DFT results

According to HSE06 ΔSCF on r2SCAN+rVV10 geometries, a surface Al atom (bonded to 3 O, and to Cl of the adsorbate; 0.4 Å above the adsorbate-free surface's top heavy atom; one of 2 alike) beside intact adsorbed AlMeCl2 on bare (0001) surface of α-Al2O3 (coverage 0.73 × 10¹⁴ cm⁻²) (remark: its lab check passed, but had no case like this; its calibration, in a metal, may not carry over) has an E_B(Al 2p3/2) (adsorbate-free surface E_vac = 0, calibrated to one experimental line) of 79.02 eV.